{"formula": "C6H4BrNO3", "sg": "P21/c, monoclinic", "case": "pressurized to 2 GPa", "xc": "rVV10", "remark": "doubtful", "hole effective mass (harmonic mean over directions) [m_0]": 1.062}